Computed values

compound; space group; case; method; remark; result
LaAlB2O6; R-3; lanthanum-site titanium (TiLa), 1 in 4; DFT (r2SCAN); -; "total spin moment per cell 1 Bohr magnetons; largest single-site spin moment (m_max) 0.858 Bohr magnetons"
CaPd12; P6/mmm; palladium-site nickel (NiPd) (10-fold site), 1 in 36; hybrid DFT (HSE06); doubtful; total spin moment per cell 11.72 Bohr magnetons